We ran HSE12 on the (0001) surface of Ru4Rh3 (P63/m) (4.3 Å film) and found that its density of states within about 0.2 eV of the Fermi level is 0.743 states/eV per atom. We ran r2SCAN+SOC on the (11-20) surface of Y3AuZn2 (P-3m1) (10.0 Å film) and found that its density of states within about 0.2 eV of the Fermi level is 0.637 states/eV per atom. When Zr₂TiRh₃(001) surface (Immm) (14.6 Å thick film) is calculated with r2SCAN meta-GGA, the density of states within about 0.2 eV of the Fermi level is 0.505 states/eV per atom. We ran DFT (PBEsol) on face-centered cubic Ru(110) surface (12.0 Å thick film) and found that its density of states within about 0.2 eV of the Fermi level is 1.160 states/eV per atom. When a (001) surface slab of Fe₄Co₃ (thickness ≈ 10 Å, indexed as {100} in the underlying cubic cell, Mn substituted for the outermost Fe) is calculated with MS-B86bl, the density of states within about 0.2 eV of the Fermi level is 0.241 states/eV per atom, the spin polarisation near the Fermi level is 21.94 % and the largest spin moment on one atom is 3.847 μB. We ran DFT-LDA on a (110) surface slab of ScPd (thickness: approx. 9 Å) and found that its density of states within about 0.2 eV of the Fermi level is 0.819 states/eV per atom. We ran HSE06 hybrid DFT on a (111) surface slab of Ti₃Te (thickness: approx. 7 Å) and found that its density of states within about 0.2 eV of the Fermi level is 1.083 states/eV per atom. We ran r2SCAN meta-GGA on Nb₂S (P4/nmm) and found that its density of states within about 0.2 eV of the Fermi level is 0.639 states/eV per atom. We ran r2SCAN meta-GGA on Fe₄Ni₃ (R3m) and found that its density of states within about 0.2 eV of the Fermi level is 0.874 states/eV per atom, its spin polarisation near the Fermi level is -69.51 % and its largest spin moment on one atom is 2.940 μB. We ran r2SCAN meta-GGA on ScAgSn (P6̄m2) and found that its density of states within about 0.2 eV of the Fermi level is 0.507 states/eV per atom and its mean Fermi velocity is 4.931 10⁵ m/s. When HfCoSi(100) surface (P4/nmm) (11.1 Å thick film) is calculated with r2SCAN meta-GGA, the density of states within about 0.2 eV of the Fermi level is 0.654 states/eV per atom. We ran HSEsol on Zr₃RhCo₂Ga₃(101̄0) surface (P6̄2m) (18.0 Å thick film) and found that its density of states within about 0.2 eV of the Fermi level is 0.507 states/eV per atom. When BaMgAg(001) surface (Pnma) (9.0 Å thick film) is calculated with DFT (PBEsol) (remark: doubtful), the density of states within about 0.2 eV of the Fermi level is 0.787 states/eV per atom. When Ca₄Sb₂N(100) surface (I4/mmm) (4.7 Å thick film) is calculated with HSE06 hybrid DFT (remark: doubtful), the density of states within about 0.2 eV of the Fermi level is 0.700 states/eV per atom. When YCoSi(100) surface (P4/nmm) (3.9 Å thick film) is calculated with DFT (PBEsol), the density of states within about 0.2 eV of the Fermi level is 0.700 states/eV per atom. We ran vdW-DF-C09 on SrMnIrP₂(100) surface (I4̄m2) (7.9 Å thick film) and found that its density of states within about 0.2 eV of the Fermi level is 0.578 states/eV per atom, its spin polarisation near the Fermi level is -45.28 % and its largest spin moment on one atom is 2.582 μB. We ran r2SCAN meta-GGA on Zr2TaSiC4 (P3m1) and found that its density of states within about 0.2 eV of the Fermi level is 0.381 states/eV per atom. We ran DFT (PBEsol) on Ti₄Mo(100) surface (I4/m) (3.6 Å thick film) and found that its density of states within about 0.2 eV of the Fermi level is 2.102 states/eV per atom. We ran HISS on Zr₈N₃O₂(110) surface (C2/m) (5.5 Å thick film) and found that its density of states within about 0.2 eV of the Fermi level is 0.513 states/eV per atom. When the (110) surface of PdAl2 (Fm-3m) (6.2 Å film) is calculated with DFT (PBEsol) (remark: doubtful), the density of states within about 0.2 eV of the Fermi level is 0.630 states/eV per atom. We ran r2SCAN+rVV10 on Mo₂IrNiGe₂(001) surface (P4̄m2) (6.3 Å thick film) and found that its density of states within about 0.2 eV of the Fermi level is 0.592 states/eV per atom, its spin polarisation near the Fermi level is 34.76 % and its largest spin moment on one atom is 0.959 μB. We ran DFT (PBEsol) on Ta₅Fe(101) surface (P4/mmm) (9.1 Å thick film) and found that its density of states within about 0.2 eV of the Fermi level is 0.869 states/eV per atom, its spin polarisation near the Fermi level is 2.87 % and its largest spin moment on one atom is 0.509 μB. We ran HSE03 on Pt2NiCuAl6 (P3m1) and found that its density of states within about 0.2 eV of the Fermi level is 0.173 states/eV per atom. We ran r2SCAN meta-GGA on a (112̄0) surface slab of Zr₄CSb₂As (thickness ~7 Å, Bi replacing the outermost Sb atoms) and found that its density of states within about 0.2 eV of the Fermi level is 0.574 states/eV per atom.